Crystal  System  Functional  Remark  Result
wurtzite GaN with Gd on 33.3% of the cation sites  (0001) film at -1% biaxial strain, one quasi-random Ga32Gd16N48 cell, lowest unconstrained path found for polarization reversal in 48 formula units  DFT-LDA  not checked against measurements; may be too low  ferroelectric switching barrier 52.0 meV per formula unit
clean GaN(101̄0) surface with one substitutional silicon atom at the nearest like top-layer site not directly bonded to the reacting site  reaction Ga(CH3)3(g) → Ga(CH3)2* + CH3* (dissociative adsorption; Ga(CH3)2 goes to the N atom and CH3 to the Ga atom) at two bonded surface atoms (bare Ga and bare N), 1.32 nm² slab cell  r2SCAN+rVV10  not checked against measurements  energy change on going from the separated reactants to the product -2.61 eV
the reaction WF6* → WF5* + F* on Si-terminated tetragonal WSi2(112) precovered with 3.2 N(CH3)2 per nm²  1.24 nm² cell  harmonic transition-state theory on r2SCAN+rVV10//rev-vdW-DF2  the same calculation in rev-vdW-DF2 missed its lab check on clean surfaces' barriers; may be too fast, as any rise to the separated fragments isn't counted  log10(k_1/s⁻¹), forward step, T = 200 °C 8.0; log10(k_1/s⁻¹), forward step, T = 300 °C 8.7; log10(k_1/s⁻¹), forward step, T = 400 °C 9.3
amorphous multicomponent oxide with In, Ga and Zn cations in a mole ratio of 1:1:2  O atom (bonded to 2 In and 2 Zn; 3.26 Å from the defect) at interstitial H (charge +1; as a hydroxyl; nearest metals Zn at 2.5 Å, Zn at 2.5 Å, In at 2.7 Å, In at 2.7 Å and In at 2.7 Å)  HSE06 on r2SCAN geometries  such values missed their lab check; a learned potential made the glass; includes a lasting rearrangement of the glass  nuclear quadrupole coupling constant C_Q of ¹⁷O -2.82 MHz